NdNiRu in Imma, orthorhombic by r2SCAN meta-GGA => density 9.76 g cm⁻³, decomposition energy ΔEd (compound minus competing phases) -7 meV per atom, density of states at the Fermi level 0.75 per eV per atom
SrIn2Se2S2 in Fddd, orthorhombic by r2SCAN+rVV10 => density 4.69 g cm⁻³, decomposition energy ΔEd (compound minus competing phases) -6 meV per atom, E_coh 3.93 eV/atom
Pt4Cu3Ge in P4/mmm, tetragonal by r2SCAN meta-GGA => density 15.63 g cm⁻³, decomposition energy ΔEd (compound minus competing phases) 121 meV per atom, E_coh 4.94 eV/atom, density of states at the Fermi level 0.47 per eV per atom
Ag5InSn in C2/c by r2SCAN meta-GGA => density 9.53 g cm⁻³, decomposition energy ΔEd (compound minus competing phases) 41 meV per atom, E_coh 2.84 eV/atom, density of states at the Fermi level 0.27 per eV per atom
CaZn2Ga in Amm2 by r2SCAN meta-GGA => density 5.28 g cm⁻³, decomposition energy ΔEd (compound minus competing phases) 44 meV per atom, E_coh 2.33 eV/atom, density of states at the Fermi level 0.32 per eV per atom
Fe3AlSi2 in P4/mmm by r2SCAN meta-GGA => density 6.60 g cm⁻³, decomposition energy ΔEd (compound minus competing phases) 18 meV per atom, E_coh 4.76 eV/atom, density of states at the Fermi level 0.52 per eV per atom
Li3Cu7P4 in R3m, rhombohedral by r2SCAN meta-GGA => density 5.46 g cm⁻³, decomposition energy ΔEd (compound minus competing phases) 40 meV per atom, E_coh 3.57 eV/atom, density of states at the Fermi level 0.34 per eV per atom
Nd3Cu4Ge4 in Immm by r2SCAN meta-GGA => density 7.86 g cm⁻³, decomposition energy ΔEd (compound minus competing phases) 15 meV per atom, density of states at the Fermi level 0.21 per eV per atom